Simulation summary

Calculations on an undercoordinated Si site (one dangling bond, three bonds to C) occupied by As instead of Si near the interface of SiO2 on {0001}-oriented 4H-SiC (0.8 Å inside 4H-SiC from interface 1, SiO2/4H-SiC on the (0001) Si face) with HSE06 (remark: one site in one model) yield a total spin magnetization in charge state +1 of 1 μB, an As–C bond length, the shortest bond of the As atom, in charge state +1 of 1.925 Å, an IAO charge of the As atom, charge state +1 of 0.93 e and a Hirshfeld spin on the main spin-bearing atom, As, q = +1 of 0.47 μB.